Computed values

crystal; symmetry; system; theory; remark; result
monoclinic ZrO2; P21/c; N on O's site next to interstitial H, charge -1, spin 1/2, on the O site with 3 Zr at a mean 2.09 Å, about C1 symmetry, nucleus: N with 1 H at 1.03 Å and 3 Zr at 2.11 to 2.20 Å, part of the defect, 2.17 Å from the atom with the most spin; PBEsol on HSE06 geometries; this charge is never the stable one; "isotropic ¹⁴N hfcc -0.42 MHz; nitrogen-14 anisotropic hyperfine parameter (A∥ − a)/2 -0.07 MHz; e²Qq/h (¹⁴N) 2.41 MHz; ∫(ρ↑ − ρ↓) dV over the atom's Voronoi cell 0.004 electrons"
β-Si3N4; P63/m, #176; carbon substituting for silicon next to a vacant nitrogen site, charge -2, spin 1/2, on the N site with 3 Si at a mean 1.74 Å, about C1 symmetry, nucleus: N with 1 C at 1.47 Å and 2 Si at 1.74 to 1.76 Å, 1.47 Å from the atom with the most spin; r2SCAN on HSE06 geometries; in a test radical the isotropic part was over 25% off the all-electron value; "isotropic ¹⁴N hfcc 0.45 MHz; nitrogen-14 anisotropic hyperfine parameter (A∥ − a)/2 2.70 MHz"
GaN; -; lithium substituting for gallium, charge -1, spin 1/2, about C3v symmetry, nucleus: N with 3 Ga at 1.88 to 1.90 Å and 1 Li at 1.96 Å, 3.44 Å from the atom with the most spin, mean of 3 alike; HSE06; -; "isotropic ¹⁴N hfcc 1.95 MHz; nitrogen-14 anisotropic hyperfine parameter (A∥ − a)/2 1.24 MHz; e²Qq/h (¹⁴N) -2.03 MHz; asymmetry parameter η 0.14; ∫(ρ↑ − ρ↓) dV over the atom's Voronoi cell 0.021 electrons; integrated s spin density inside the atomic PAW sphere 0.001 electrons"
wurtzite AlN; P63mc; C on Al's site, charge +2, spin 1/2, about Cs symmetry, nucleus: N with 4 Al at 1.87 to 1.91 Å, 2.89 Å from the atom with the most spin, mean of 2 alike; HSE06; -; "isotropic ¹⁴N hfcc 3.58 MHz; nitrogen-14 anisotropic hyperfine parameter (A∥ − a)/2 2.25 MHz; e²Qq/h (¹⁴N) 0.06 MHz; ∫(ρ↑ − ρ↓) dV over the atom's Voronoi cell 0.038 electrons; integrated s spin density inside the atomic PAW sphere 0.002 electrons; spin-up minus spin-down p occupation in the atom's PAW sphere 0.028 electrons"
4H-SiC; -; nitrogen substituting for carbon next to interstitial nitrogen, 4H polytype, charge +1, spin 1/2, on the quasi-cubic site of C, about Cs symmetry, nucleus: N with 1 C at 1.38 Å and 2 Si at 1.67 to 1.72 Å, part of the defect, 1.38 Å from the atom with the most spin; r2SCAN on HSE06 geometries; in a test radical the isotropic part was over 25% off the all-electron value; "isotropic ¹⁴N hfcc 1.96 MHz; nitrogen-14 anisotropic hyperfine parameter (A∥ − a)/2 4.23 MHz"
InGaZnO4; P2/m, #10; interstitial nitrogen, Ga and Zn ordered in rows, charge +2, spin 1/2, about Cs symmetry, nucleus: N with 2 O at 1.33 to 1.36 Å and 1 In at 2.20 Å, part of the defect and with the most spin; HSE06; -; "isotropic ¹⁴N hfcc 46.0 MHz; nitrogen-14 anisotropic hyperfine parameter (A∥ − a)/2 42.2 MHz; e²Qq/h (¹⁴N) 5.19 MHz; asymmetry parameter η 0.40; ∫(ρ↑ − ρ↓) dV over the atom's Voronoi cell 0.675 electrons; integrated s spin density inside the atomic PAW sphere 0.024 electrons"
sinoite (Si2N2O); -; carbon substituting for nitrogen next to interstitial hydrogen, charge -1, spin 1/2, about C1 symmetry, nucleus: N with 3 Si at 1.68 to 1.74 Å, 2.27 Å from the atom with the most spin; PBEsol on HSE06 geometries; this charge is never the stable one; "isotropic ¹⁴N hfcc 8.43 MHz; nitrogen-14 anisotropic hyperfine parameter (A∥ − a)/2 1.71 MHz; e²Qq/h (¹⁴N) -1.73 MHz; ∫(ρ↑ − ρ↓) dV over the atom's Voronoi cell 0.034 electrons"
c-In2O3; -; nitrogen substituting for oxygen next to interstitial hydrogen, charge +1, spin 1/2, about C1 symmetry, nucleus: N with 4 In at 2.15 to 2.55 Å, part of the defect and with the most spin; DD-PBE0 on HSE06 geometries; this charge is never the stable one; "isotropic ¹⁴N hfcc 25.0 MHz; nitrogen-14 anisotropic hyperfine parameter (A∥ − a)/2 37.2 MHz; e²Qq/h (¹⁴N) 4.94 MHz; ∫(ρ↑ − ρ↓) dV over the atom's Voronoi cell 0.844 electrons"
BN; F-43m; interstitial N, charge 0, spin 1/2, about D2 symmetry, nucleus: N with 1 N at 1.27 Å and 2 B at 1.44 Å, part of the defect and with the most spin, mean of 2 alike; r2SCAN on HSE06 geometries; in a test radical the isotropic part was over 25% off the all-electron value; "isotropic ¹⁴N hfcc 19.3 MHz; nitrogen-14 anisotropic hyperfine parameter (A∥ − a)/2 23.3 MHz"
MgO; -; nitrogen substituting for oxygen, charge +2, spin 1/2, about C2v symmetry, nucleus: N with 1 O at 1.46 Å and 4 Mg at 1.98 to 2.33 Å, part of the defect and with the most spin; HSE06; this charge is never the stable one; "isotropic ¹⁴N hfcc 22.7 MHz; nitrogen-14 anisotropic hyperfine parameter (A∥ − a)/2 37.9 MHz; e²Qq/h (¹⁴N) -8.84 MHz; asymmetry parameter η 0.48; ∫(ρ↑ − ρ↓) dV over the atom's Voronoi cell 0.725 electrons; integrated s spin density inside the atomic PAW sphere 0.018 electrons"
alpha-Al2O3; -; interstitial nitrogen, charge +2, spin 1/2, about C1 symmetry, nucleus: N with 2 O at 1.33 to 1.37 Å and 1 Al at 1.92 Å, part of the defect and with the most spin; PBEsol on HSE06 geometries; a lower, rearranged state exists; "isotropic ¹⁴N hfcc 32.7 MHz; nitrogen-14 anisotropic hyperfine parameter (A∥ − a)/2 38.6 MHz; e²Qq/h (¹⁴N) 5.29 MHz; ∫(ρ↑ − ρ↓) dV over the atom's Voronoi cell 0.605 electrons"
β-Ga2O3; C2/m, #12; nitrogen substituting for oxygen next to a vacant oxygen site, charge 0, spin 1/2, on the O site with 3 Ga at a mean 1.91 Å and the O site with 4 Ga at a mean 2.01 Å, about Cs symmetry, nucleus: N with 4 Ga at 1.91 to 1.98 Å, part of the defect, 4.16 Å from the atom with the most spin; PBEsol on HSE06 geometries; this charge is never the stable one; "isotropic ¹⁴N hfcc 14.4 MHz; nitrogen-14 anisotropic hyperfine parameter (A∥ − a)/2 1.15 MHz; e²Qq/h (¹⁴N) 1.29 MHz; ∫(ρ↑ − ρ↓) dV over the atom's Voronoi cell 0.027 electrons"
α-quartz SiO2; P3221, #154; boron substituting for silicon next to nitrogen substituting for oxygen, charge +1, spin 1/2, about C1 symmetry, nucleus: N with 1 O at 1.33 Å, 1 B at 1.54 Å and 1 Si at 1.89 Å, part of the defect and with the most spin; PBEsol on HSE06 geometries; -; "isotropic ¹⁴N hfcc 20.1 MHz; nitrogen-14 anisotropic hyperfine parameter (A∥ − a)/2 33.1 MHz; e²Qq/h (¹⁴N) 4.92 MHz; ∫(ρ↑ − ρ↓) dV over the atom's Voronoi cell 0.602 electrons"
wurtzite ZnO; P63mc; N on O's site, charge +2, spin 1/2, about Cs symmetry, nucleus: N with 1 O at 1.36 Å and 3 Zn at 1.93 to 2.13 Å, part of the defect and with the most spin; PBEsol on HSE06 geometries; this charge is never the stable one; "isotropic ¹⁴N hfcc 13.3 MHz; nitrogen-14 anisotropic hyperfine parameter (A∥ − a)/2 23.2 MHz; e²Qq/h (¹⁴N) -4.71 MHz; ∫(ρ↑ − ρ↓) dV over the atom's Voronoi cell 0.447 electrons"
polar orthorhombic HfO2; Pca21, #29; nitrogen substituting for oxygen, charge 0, spin 1/2, on the O site with 3 Hf at a mean 2.10 Å, about C1 symmetry, nucleus: N with 3 Hf at 2.10 to 2.18 Å, part of the defect and with the most spin; PBEsol on HSE06 geometries; the electron may be partly the host's own; "isotropic ¹⁴N hfcc 15.2 MHz; nitrogen-14 anisotropic hyperfine parameter (A∥ − a)/2 33.2 MHz; e²Qq/h (¹⁴N) 5.67 MHz; ∫(ρ↑ − ρ↓) dV over the atom's Voronoi cell 0.756 electrons"